pyrite-type palladium dinitride, Ir_Pd, 1 in every 16 substituted by r²SCAN (remark: doubtful) => substitution energy 0.45 eV
PtS [P42/m], Ag substituting for Pt (site 2 of 3), 1 in 16 by optB88-vdW (remark: doubtful: it includes the strain energy of another functional's geometry) => substitution energy 0.73 eV
TiPd3La2Ge4 [C222], Cd_Pd (5-fold site), 1 in every 9 substituted by r²SCAN+SOC (remark: doubtful: it includes the strain energy of another functional's geometry) => substitution energy 1.47 eV
B1 lead monotelluride, Ta_Pb, 1 in every 16 substituted by AM05 (remark: doubtful) => substitution energy 3.28 eV
Sn7Ru3 [Im-3m], Cd_Ru, 1 in every 12 substituted by MACE-MPA-0 (machine-learned potential) => substitution energy 1.53 eV
Bi2Ba5P [P-1], Se_P, 1 in every 4 substituted by PET-OMAD-S (machine-learned potential) => substitution energy -1.20 eV
α-MoB2 [P6/mmm], Li substituting for Mo, 1 in 18 by r²SCAN => substitution energy -1.32 eV
WTaSSe3 [Cm], P_Se (site 1 of 6), 1 in every 12 substituted by HSE06+D3(BJ) (remark: doubtful: it includes the strain energy of another functional's geometry) => substitution energy 1.70 eV
In6NPAs4 [C2], Cd_In (site 3 of 3), 1 in every 24 substituted by HSE06 (remark: doubtful: it includes the strain energy of another functional's geometry) => substitution energy 1.13 eV
caesium silver indium chloride [I4/mmm], Te_Cl, 1 in every 18 substituted by HSE06 => substitution energy 3.19 eV
CoIrZr2 [P4/mmm], Ti_Zr, 1 in every 16 substituted by PBEsol (remark: not the ground state) => substitution energy 0.08 eV
distrontium stannate [P42/ncm], H_O (site 3 of 3), 1 in every 16 substituted by r²SCAN => substitution energy 5.52 eV